We ran MACE-MPA-0 (machine-learned potential) on In3Al2P3Sb2 (Imm2) (+1% uniaxial strain along [100]) and found that its volume per atom is 27.6 Å³ per atom.
When AuSbO$_{2}$ (R-3m) is calculated with AM05, the heat of formation is -0.50 eV per atom.
We ran GGA-PBEsol on CoPdSi (P4/nmm) and found that its bulk modulus K is 214 GPa.
We ran PET-MAD-S 1.6 (machine-learned potential) on LaY5Bi6 (C2/m) (-0.8% uniaxial strain along [100]) and found that its strain energy E$_{s}$ is 0.286 meV/atom and its uniaxial tensile stress (negative in compression) is -0.356 GPa.
We ran N12 on Zr$_{3}$GeO$_{8}$ (I-42m) (applied [001]–[110] shear of +2.4%) and found that its computed bandgap energy is 4.20 eV.
We ran HSE on Y4AsSb2Se (Imma) (Imma order with 46% unlike pairs) (remark: doubtful: it includes the strain energy of another functional's geometry) and found that its energy relative to the P2/m ordering is -0.211 meV/atom.
When CrIrTe (Cmcm) (6 GPa) is calculated with DFT-LDA, the reflectance at 589 nm is 55.45 %, the n(589 nm) is 4.941, the absorption index k at 589 nm is 3.011, the n(193 nm) is 1.567 and the absorption index k at 193 nm is 1.969.
We ran revTPSS on Na5CuN2 (I4/mmm) (+0.5% uniaxial strain along [001]) and found that its N(E) within ~0.2 eV of E$_{F}$ is 0.431 states/eV per atom.